DFT results

Formula & Space group & System & Theory & Remark & Result \\
\hline
amorphous SiO2 with a methylated surface, used as a model of SiOCH, having 2.8 Si-CH3 and 1.4 OH per square nanometer & - & reaction [C4H9O3P]H* + RuO4 → [C4H9O3P]ORuO2(OH)* at a full inhibitor layer of butylphosphonic acid (bound by BuPO3H2 + OH* → PC4H10O3* + H2O; 0.7 per nm²), supercell area 1.45 nm², p_gas = 10 Pa & transition-state theory on HSE06-D3(BJ)//r2SCAN+rVV10 & not checked against measurements; one patch of a glass that a learned potential made; the slab may have a lower form; with estimated vibrations & k_B T² d ln k/dT for the reaction from the adsorbed state at 250 °C 0.91 eV; log10[k(250 °C)/s⁻¹] for the adsorbed precursor state reacting 3.6; base-10 logarithm of the reverse rate coefficient in s⁻¹ at 250 °C -11.8; base-10 logarithm of the reactive sticking coefficient, 250 °C -8.3 \\
diamond-cubic Ge & Fd-3m & B on Ge's site next to Sn on Ge's site, at the measured lattice, charge -1, atom: B with 3 Ge at 2.12 Å and 1 Sn at 2.30 Å, part of the defect & PBEsol ΔSCF on r2SCAN geometries & such values missed their lab check, which had only other elements; one k-point can split like atoms by about 0.3 eV & B 1s core-level binding energy shift relative to substitutional B on the Ge site in charge state -1 -0.15 eV \\
one extra K atom in organosilicate glass (SiCOH) with a 1:1 methyl:Si ratio & - & q = +1 e, averaged over the simulation cells & r²SCAN & not checked against measurements; the glass is a bond-switching model & diffusion barrier for 10 Å of travel starting at the global-minimum site 0.57 eV \\
Si(100)-(2×1) with the dangling bond of every dimer atom saturated by one H & - & C atom (in C3H8N; bonded to 2 H, N and C) of the adsorbed product of the step Si-H* + Hf(NEtMe)4 → Si-NEtMe* + HfH(NEtMe)3, coverage 0.85 × 10¹⁴ cm⁻² & HSE06 ΔSCF on r2SCAN+rVV10 geometries & not checked against measurements; the product may have lower forms & carbon 1s core-electron binding energy shift (ΔCEBE) from C bonded to 2 H, N and C in gaseous tetrakis(ethylmethylamino)hafnium -0.71 eV \\
a-HfO2 (6.7 OH/nm²) & - & reaction [C5H7O2]* + Hf(NEtMe)4 → NEtMe* + [C5H7O2]Hf(NEtMe)3* (Hf(NEtMe)4 = tetrakis(ethylmethylamido)hafnium) at a full inhibitor layer of acetylacetone (enol) (bound by Hacac + OH* → C5H7O2* + H2O; 3.3 per nm²), 1.19 nm² periodic slab model & optB88-vdW//r2SCAN+rVV10 & not checked against measurements; a higher saddle may lie on the way; an unconfirmed saddle; one patch of a glass that a learned potential made & E_TS relative to the separated reactants 1.37 eV \\
a single C adatom on Al(111) & - & - & RPBE & not checked against measurements & atomic adsorption energy with respect to the isolated atom (negative means binding) -6.272 eV \\
atomic C adlayer on Ir(211) & - & periodic surface cell of 1.09 square nanometres & rev-vdW-DF2 & the surface itself rearranges; lies above a mixture of thinner and denser layers in rev-vdW-DF2 & work function at a coverage of 9.1 per nm² 5.55 eV; average net Bader charge on each adsorbate at 9.1 nm^-2 -0.50 e \\
polar o-Hf0.5Zr0.5O2 co-doped on the cation sublattice with Al (12.5%) and W (6.25%) & - & fully relaxed Hf13Zr13Al4W2O64 supercell, one special quasi-random structure & r2SCAN+rVV10 & not checked against measurements; uncertain, as one strain is very soft & Hill bulk modulus, B_H 146 GPa; VRH shear modulus 78 GPa \\
a free-standing (112) film of 10 cation layers cut from tetragonal (P42/nmc) Hf0.5Zr0.5O2 & - & indexed on a 3.6 × 3.6 × 5.2 Å cell, Hf and Zr in alternate planes, bare & r2SCAN+rVV10 & not checked against measurements; it may have no barrier to the lower form; only metastable; the k-mesh can miss a band edge & average bulk-based EA of the two surfaces 2.39 eV \\
non-crystalline Si3N4 with 4.3 surface NH2 and 4.3 surface NH per square nanometer & - & reaction N-H* + Ru(EtCp)2 → N-Ru(EtCp)* + EtCpH (Ru(EtCp)2 = bis(ethylcyclopentadienyl)ruthenium) at a full inhibitor layer of benzotriazole (bound by benzotriazole + NH2* → C6H4N3* + NH3; 3.4 per nm²), supercell area 1.16 nm², p_gas = 10 Pa & transition-state theory on r2SCAN+rVV10 & not checked against measurements; a structure isn't fully relaxed; from a constrained structure, not a true saddle; its edge-sharing tetrahedra may be unusually reactive; one patch of a glass that a learned potential made; the slab has a lower form; with estimated vibrations & k_B T² d ln k/dT for the reaction from the adsorbed state at 250 °C 6.38 eV; log10 of the attempt frequency for reaction from the adsorbed state in s⁻¹ at 250 °C 12.9; log10[k(250 °C)/s⁻¹] for the adsorbed precursor state reacting -48.5; base-10 logarithm of the reactive sticking coefficient, 250 °C -61.1 \\
the reaction CHNH2* → CNH2* + H* on Si-terminated NbSi2(10-12) & - & - & rev-vdW-DF2 & - & d(C–H) at the transition state for the bond being cleaved 1.55 Å; ν‡ (magnitude of the imaginary frequency, fixed slab) 1021 cm-1; q_ads(TS), net Bader charge -1.32 e; zero-point energy contribution to the forward activation barrier -0.14 eV \\
amorphous Si2N2O surface model with NH2, OH and NH groups at respective areal densities of 1.7, 3.4 and 3.4 nm⁻² & - & reaction O-H* + Ru(tmm)(CO)3 → O-Ru(CO)3(tmm·H)* (Ru(tmm)(CO)3 = tricarbonyl(trimethylenemethane)ruthenium), supercell area 1.18 nm², p_gas = 10 Pa & transition-state theory on optB88-vdW//r2SCAN+rVV10 & r2SCAN+rVV10 missed its lab check on sticking probabilities; its edge-sharing tetrahedra may be unusually reactive; one patch of a glass that a learned potential made; the slab has a lower form & k_B T² d ln k/dT for the reaction from the adsorbed state at 250 °C 0.93 eV; log10[k(250 °C)/s⁻¹] for the adsorbed precursor state reacting 3.5; base-10 logarithm of the reverse rate coefficient in s⁻¹ at 250 °C 5.8; log10 of the gross forward rate per site in s⁻¹ at 250 °C, not corrected for the reverse reaction -2.3 \\
W monovacancy in a-W64B20N16 & - & unweighted average over sites & r²SCAN & not checked against measurements; a learned potential made the glass; sites were chosen for an easy hop of the host's atom & vacancy migration barrier via a neighboring W atom 0.89 eV \\
amorphous InGaZnO4 (cooled at 3 K/ps) & - & Ga atom (neighbours O at 1.84, 1.85, 1.88 and 1.89 Å; nearest metal Zn at 2.98 Å; 3.36 Å from the defect) at interstitial H (charge +1; as a hydroxyl; nearest metals Zn at 2.3 Å, In at 2.7 Å, In at 2.7 Å, In at 2.8 Å and Zn at 3.0 Å) & r²SCAN & not checked against measurements; a learned potential made the glass; without the cell's charged background, about 0.2 eV higher per unit of positive charge; with the core hole its sign may differ & initial-state Ga 1s core-level binding energy shift relative to the Ga average in the defect-free film -0.03 eV; initial-state Ga 1s core-level binding energy shift relative to the same atom in the defect-free structure 0.36 eV \\
Pca2₁ Hf0.5Zr0.5O2 with 3.12% Be on cation sites, compensated by vacancies on 1.56% of O sites & - & (111) thin film under 0% biaxial strain, one quasirandom Zr16Hf15BeO63 supercell & PBEsol & not checked against measurements & unit-cell edge length a 5.238 Å; b lattice parameter 5.040 Å; cell length c 5.069 Å \\
dissociative electron capture by gaseous Ru(OH)3 to form the Ru(OH)2⁻ anion and neutral OH & - & - & PBE0-D3(BJ)//ωB97X-D3(BJ) & not checked against measurements & thermodynamic threshold energy at 0 K 1.58 eV \\
the gas-phase dissociative electron attachment e⁻ + RuOF → RuF + O⁻ & - & - & PBE0-D3(BJ)//ωB97X-D3(BJ) & not checked against measurements; a ground state's spin is unsure & thermodynamic threshold energy at 0 K 3.52 eV \\
I_S point defect in suspended monolayer 2H-MoS2 & - & - & rev-vdW-DF2 & such values missed their lab check & ε(+/0) − E_v 1.06 eV; E_c − ε(+/0) 0.67 eV; ε(+1/0) vs. vacuum -5.10 eV; ε(0/−) − E_v 1.92 eV; E_c − ε(0/−) -0.19 eV; ε(0/-1) vs. vacuum -4.24 eV \\
molybdenum disilicide & I4/mmm, tetragonal & silver diffusing by the vacancy mechanism, on the Mo sublattice, in a pair with one Mo vacancy & optB86b-vdW on r2SCAN geometries & the same calculation in r2SCAN missed its lab check; may not be converged with the cell's size; an upper bound & E_a for diffusion at constant c_v 5.72 eV \\
hydroxylated monoclinic ZrO2(-111) slab carrying 2.3 terminal OH groups, 2.3 bridging OH groups and 2.3 H2O molecules per square nanometer & - & band of the free O-H stretch of hydrogen-bonded OH2 bonded to Zr (3 modes per cell), slab model with a cell area of 1.3 nm² & r2SCAN+rVV10 & such values missed their lab check in r2SCAN+rVV10 & ω_harm (intensity-weighted mean) 3719 cm-1; harmonic frequency with H replaced by D 2706 cm-1 \\
the gas-phase dissociative ionization e⁻ + Sn(OMe)3 → Sn(OMe)2 + OCH3⁺ (rearranged) + 2 e⁻ & - & - & PBE0-D3(BJ)//ωB97X-D3(BJ) & not checked against measurements & thermodynamic threshold energy at 0 K 8.49 eV \\
amorphous mixed oxide of indium, gallium and zinc in the atomic proportions 3:1:2 & - & O atom (neighbours Zn at 1.98 Å (which has 4 O), In at 2.16 Å (5 O), In at 2.17 Å (6 O), In at 2.59 Å (5 O)), pristine, quenched model 2, 1 eV broadening, energies calibrated against the measured ZnO peak & LAK with a full core hole on r2SCAN geometries & such values missed their lab check; a learned potential made the glass & O K-edge XANES onset energy at σ = 0.25 Mb 531.09 eV; O K-edge XAS centroid (528–548 eV) 538.42 eV; 1st peak energy in O K-XANES (of 2 peaks) 536.9 eV; O K-edge XAS peak position (peak 2 of 2) 545.8 eV \\
gas-phase DEA reaction RhHCl + e⁻ → RhCl⁻ + H & - & - & B2GP-PLYP-D3(BJ)//ωB97X-D3(BJ) & not checked against measurements & thermodynamic threshold energy at 0 K 1.04 eV \\
Mg at the Σ13 (431)[-111] symmetric tilt grain boundary in bcc Mo & - & one solute atom per 1.01 nm² & RPBE & the same calculation in r2SCAN missed its lab check & segregation energy at the most stable site, relative to a substitutional site in bulk Mo (negative = favorable segregation) -0.44 eV \\
Cp adlayer on Al-terminated Al3Ti(110) & - & periodic surface cell of 1.87 square nanometres & RPBE//rev-vdW-DF2 & not checked against measurements & mean formation energy per adsorbate at 3.7 per nm², against CH4(g) and H2(g) 6.97 eV; mean formation energy per adsorbate at 4.3 per nm², against CH4(g) and H2(g) 7.06 eV; mean formation energy per adsorbate at 5.4 per nm², against CH4(g) and H2(g) 7.66 eV \\
clean W(110) surface & - & bis(tert-butylimido)bis(dimethylamido)molybdenum adsorbed on a full inhibitor layer of pyridine (bound by pyridine → C5H4N* + ½ H2; 4.7 per nm²), less one molecule per cell,, 1.48 nm² periodic slab model & r2SCAN+rVV10 & not checked against measurements & molecular adsorption energy (negative if bound) -1.23 eV \\
clean RuAl(110) & - & surface Ru atom (bonded to H, 6 Al and 4 Ru; 0.1 Å above the adsorbate-free surface's top heavy atom) beside reacted SiH2(NMe2)2 (split into C4H12N2Si (on Al and Ru) and 2 × H (on Ru)), coverage 1.00 × 10¹⁴ cm⁻² & r2SCAN ΔSCF on r2SCAN+rVV10 geometries & its lab check passed, but had no case like this; its calibration, in a metal, may not carry over; other products may be lower & Fermi-referenced Ru 3d5/2 XPS binding energy calibrated to a single measured peak 278.60 eV \\
MgAl2O4 glass & - & reaction Al-O + H2O → Al-OH + H-O of one molecule with one Al-O bond, for one representative 1.78 Å Al–O bond, attacked Al coordinated by 4 O, leaving O by 3 Al, at 112° and 117° to the breaking bond & PBE0-D3(BJ) on r2SCAN+rVV10 geometries & a learned potential made the glass; the attacked bond doesn't fully break & calculated Γ-point band gap of the product supercell 5.85 eV \\
single F-for-Ni substitution 4.3 Å under the terminating Al plane of NiAl(100) & - & relaxed F position: off-site & RPBE on rescaled rev-vdW-DF2 geometries & the same calculation in rev-vdW-DF2 missed its lab check on pure metals; the clean slab may be magnetic & ΔE_sub for μ(F) = E(HF gas) − ½ E(H2 gas) and μ(Ni) = E(FM solid Ni) 1.88 eV \\
H atom transfer from adsorbed CH3CH to the Si-terminated C54-TiSi2(111) surface, leaving CH3C* & - & - & optB88-vdW//rev-vdW-DF2 & the same calculation in rev-vdW-DF2 missed its lab check & energy barrier for the surface reaction from the adsorbed initial state 0.63 eV \\
ligand dissociation Rh(CH3C(O)CHC(CH2)O)(C2H4)2* → Rh(C2H4)2* + CH3C(O)CHC(CH2)O* on the (211) facet of Rh & - & - & optB88-vdW//rev-vdW-DF2 & the same calculation in rev-vdW-DF2 missed its lab check & energy barrier for the surface reaction from the adsorbed initial state 0.87 eV \\
O2CH⁻ formation from Ga(O2CH)2 by gas-phase DEA with loss of neutral Ga(O2CH) & - & - & ωB97M-V//ωB97X-D3(BJ) & not checked against measurements & thermodynamic threshold energy at 0 K -1.18 eV \\